Calculations on copper at the nickel position (Cu_Ni) in trigonal CoPtNi intermetallic in P3m1 (11.1% Cu-doped) with GGA-PBEsol yield an electronic DOS in a window of about ±0.4 eV centered on the Fermi energy of 1.173 states/eV per atom, a spin polarisation of the electronic states near the Fermi level of -64.40 %, a net spin magnetization integrated over the cell of 23.4 μB and a maximum site-projected spin moment of 1.807 μB. With GGA-PBE, we obtain for a sheet of Ta2WS6 an electronic DOS in a window of about ±0.4 eV centered on the Fermi energy of 0.498 states/eV per atom. Calculations on nickel at the iridium position (Ni_Ir) in tetragonal IrCuAl4 intermetallic in I422 (substituted fraction x = 1/4) with GGA-PBE yield an electronic DOS in a window of about ±0.4 eV centered on the Fermi energy of 0.404 states/eV per atom. With GGA-PBEsol, we obtain for cubic cobalt iron oxide CoFe2O4 in Fd-3m an electronic DOS in a window of about ±0.4 eV centered on the Fermi energy of 0.834 states/eV per atom, a spin polarisation of the electronic states near the Fermi level of -93.55 % and a maximum site-projected spin moment of 2.175 μB. With GGA-PBE, we obtain for a neutral Al vacancy in Pt3In5Al in P3m1 (36-atom cell) an electronic DOS in a window of about ±0.4 eV centered on the Fermi energy of 0.395 states/eV per atom. With r²SCAN, we obtain for InSb in P4/mmm an electronic DOS in a window of about ±0.4 eV centered on the Fermi energy of 0.521 states/eV per atom. Calculations on a neutral Li interstitial in Ga6N5P in P3m1 (36-atom cell) with GGA-PBEsol yield an electronic DOS in a window of about ±0.4 eV centered on the Fermi energy of 0.106 states/eV per atom. With r²SCAN, we obtain for Ti2MoCo2Si3 in Cmcm an electronic DOS in a window of about ±0.4 eV centered on the Fermi energy of 0.485 states/eV per atom and a Ti3Co2Si3–Mo3Co2Si3 mixing energy (Cmcm endmembers as reference) of -61.44 meV per atom.